Within PET-OMAD-S+D3(BJ) (machine-learned potential), a freestanding sheet of BiSbSTe2 is found to have a ΔHf of -0.15 eV/atom.
ZrNbCN (Pmmm) (3 + 3 superlattice) was studied in DFT-PBE, where its ΔHf equals -1.10 eV/atom.